| Compound | Space group | Case | Method | Electron band mass [mₑ] |
|---|---|---|---|---|
| HfSnS4 | No. 74 | - | r2SCAN | 0.24 |
| CdZn2SSe2 | No. 119 | - | PBEsol | 0.10 |
| ordered Hf0.25Zr0.75Se2 | No. 166 | isolated sheet, 3 ML | rVV10 | 0.35 |
| Sb2S3 | No. 11 | isolated sheet, 2 ML | r2SCAN+D3(BJ) | 0.28 |